{"formula": "cubic InP", "sg": "F-43m, No. 216", "case": "O on P's site at the P core of the perfect 60° dislocation, Burgers vector 1/2⟨110⟩, line along ⟨110⟩, glide plane (111), core structure: glide set, with a 5/7 ring and a single period, one defect per 16.7 Å of line", "xc": "r²SCAN", "remark": "not checked against measurements", "Fermi level above the bulk VBM at which the defect in the bulk changes between charge states +1 and 0 [eV]": 0.87}